Task: estimate the r2SCAN result for monoclinic RaMg₃Pb₂ in C2/m, #12.
Answer: computed band gap including spin-orbit coupling 0.00 eV

Q: What does r2SCAN give for Fe2Rh3Ir4 in C2/m?
A: The computed band gap including spin-orbit coupling is 0.00 eV.

Q: What does r2SCAN give for orthorhombic ScHf₃Zn₄ in Pmmm, #47?
A: The computed band gap including spin-orbit coupling is 0.00 eV.

Q: What does r2SCAN give for rhombohedral Ta₂Be₁₇ in R3̄m, #166?
A: The computed band gap including spin-orbit coupling is 0.00 eV.

Task: estimate the HSE06 result for Pt2GaTe3 in P-3m1.
Answer: computed band gap including spin-orbit coupling 0.00 eV

Task: estimate the HSE06 result for monoclinic Hf₃Ni₄As₄ in Pm, #6.
Answer: computed band gap including spin-orbit coupling 0.00 eV

Task: estimate the r2SCAN result for Pa2Ir6B in Fm-3m.
Answer: computed band gap including spin-orbit coupling 0.00 eV

Q: What does HSE06 give for rhombohedral Au₂BiSb in R3̄m, #166?
A: The computed band gap including spin-orbit coupling is 0.00 eV.

Task: estimate the r2SCAN result for monoclinic FeNiRh₂Pt in P2₁/m, #11.
Answer: computed band gap including spin-orbit coupling 0.00 eV

Q: What does r2SCAN give for orthorhombic La₃PtAg₂ in Cmmm, #65?
A: The computed band gap including spin-orbit coupling is 0.00 eV.

Task: estimate the r2SCAN result for monoclinic Yb₃Re₂O₁₀ in C2/m, #12.
Answer: computed band gap including spin-orbit coupling 0.00 eV

Q: What does r2SCAN+rVV10 give for tetragonal CsCdSb in P4/nmm, #129?
A: The computed band gap including spin-orbit coupling is 0.00 eV.